First-principles data

compound; functional; shortest interfacial C–Ti bond, adsorbate C to surface Ti [Å]; C–H bond length in the adsorbate [Å]; max. C-C bond length (adsorbate) [Å]
CH2CCH on N/Ti-terminated TiN(100); rev-vdW-DF2; 2.27; 1.09; 1.36